First-principles data

Formula  Space group  System  Method  Remark  Result
AsGaAl2N4  Pm  -  HSEsol  -  calculated band gap 0.85 eV
BaO3Ti  I4/m, No. 87  +2% biaxial strain parallel to (001), zero out-of-plane strain  AM05  -  hole mass (harmonic mean over directions) 2.255 m_e
Ge7C  P3m1  -  GFN1-xTB (tight binding)  -  volume 21.5 Å³/atom
CsCl-type AlRu  -  (001) in-plane biaxial strain of -1.5%  DFT (PBE)  without LO-TO splitting  highest zone-center phonon frequency 325 cm-1